Simulation summary

crystal	symmetry	theory	volume per atom [A^3/atom]
rhombohedral ordered ZnS0.5Te0.5	R3m	HSE06	24